r2SCAN+rVV10 predicts that P4/mmm MnGa(001) on P4/nmm PbClF(001) (remark: this method failed a lab check: work of separation) has a work of separation (WoS) of 0.63 J m-2.

r2SCAN+rVV10 gives the PdCoO$_2$(0001) [R$\bar{3}$m]/LaCu$_2$(0001) [P6/mmm] interface a work of separation (WoS) of 5.07 J m-2, a closest atomic contact across the interface of 2.22 Å and a ΔΦ (PdCoO$_2$ relative to LaCu$_2$) of 5.13 eV.

r2SCAN+rVV10 gives Cmce P(010) on P21/c La2SiO5(010) a work of separation (WoS) of 0.40 J m-2, a closest atomic contact across the interface of 1.80 Å and an interface dipole of 0.72 eV.

r2SCAN+rVV10 gives the Pt$_3$Sn(111)/AlN(10$\bar{1}$0) (wurtzite structure) interface (remark: this method failed its lab check) an interfacial cleavage energy of 2.51 J m-2, a min(W$_{sep}$, 2γ_metal) of 2.51 J m-2 and a contact angle of 62 °.

r2SCAN+rVV10 predicts that the VIr$_3$(100) [Pm$\bar{3}$m]/CaO$_2$(001) [I4/mmm] interface (remark: this method failed a lab check: work of separation) has a work of separation (WoS) of 6.25 J m-2.

r2SCAN+rVV10 predicts that the Tl(0001)/Al$_2$O$_3$(11$\bar{2}$0) (corundum structure) interface (remark: this method failed a lab check: a work of adhesion's change between two substrates) has an interfacial cleavage energy of 0.48 J m-2, a min(W$_{sep}$, 2γ_metal) of 0.48 J m-2 and a contact angle of 89 °.

r2SCAN+rVV10 gives P63/mmc MoS2(0001) on P4mm PbTiO3(100) a work of separation (WoS) of 0.52 J m-2, a closest atomic contact across the interface of 2.83 Å and an interface dipole of -0.24 eV.

r2SCAN+rVV10 predicts that the ZnSnAs$_2$(110) [I$\bar{4}$2d]/GaAs(110) [F$\bar{4}$3m] interface has an interfacial separation energy per unit area of 1.63 J m-2, a minimum atom–atom separation across the interface of 2.42 Å and an interface dipole of -0.02 eV.

r2SCAN+rVV10 gives the LaPd$_3$(110) [Pm$\bar{3}$m]/Bi$_2$O$_2$Se(103) [I4/mmm] interface (remark: this method failed a lab check: work of separation) a work of separation (WoS) of 1.67 J m-2.

r2SCAN+rVV10 gives the PdF$_4$(110) [Fdd2]/AgScO$_2$(0001) [R$\bar{3}$m] interface a work of separation (WoS) of 1.66 J m-2, a closest atomic contact across the interface of 2.16 Å and an interface dipole of 4.52 eV.

r2SCAN+rVV10 predicts that the TiSi$_2$(010) [Cmcm]/MnGa(001) [P4/mmm] interface has a work of separation (WoS) of 3.75 J m-2 and a closest atomic contact across the interface of 2.36 Å.

r2SCAN+rVV10 predicts that Fm-3m Pd(110) on Fd-3m La2Zr2O7(110) (remark: this method failed a lab check: work of separation) has a work of separation (WoS) of 1.17 J m-2.